DFT results

We ran WC on Rb2 S3 Se1 Sr1 Zn2 [Cm] (remark: doubtful: it includes the strain energy of another functional's geometry) and found that its enthalpy of mixing ΔH_mix from the C2/m end members Rb2SrZn2S4 and Rb2SrZn2Se4 is -2.585 meV atom⁻¹.